compound  symmetry  method  remark  formation energy [eV/atom]
V6BC3  P-3m1  PBE  -  -0.41
Zn5HgSe6  P3m1  AM05  doubtful: it includes the strain energy of another functional's geometry  -0.56